According to r²SCAN, a pair of substitutional zirconium (replacing copper) and interstitial carbon atoms in Cu (Fm-3m, no. 225) (108-site supercell, 4.10 Å apart, sharing 1 host neighbour, C beside 6 Cu) has a change in relaxation volume upon pair formation of 0.4 Å3, a max. displacement of a matrix atom of 0.17 Å, a Bader charge on Zr of 1.50 e, a d_min(Zr-Cu) of 2.61 Å, a Zr off-site displacement of 0.03 Å and a Bader charge on C of -0.94 e.
At the r²SCAN level, the Si-F complex (substitutional Si and off-center substitutional F on two Al sites) in Al (Fm-3m, no. 225) (108-site supercell, 2.59 Å apart, on lattice sites 2.82 Å apart, sharing no host neighbours, F beside 2 Al) shows a change in relaxation volume upon pair formation of 2.3 Å3, a max. displacement of a matrix atom of 0.12 Å, a Bader charge on Si of -1.93 e, a d_min(Si-Al) of 2.57 Å, a Si off-site displacement of 0.45 Å and a Bader charge on F of -1.00 e.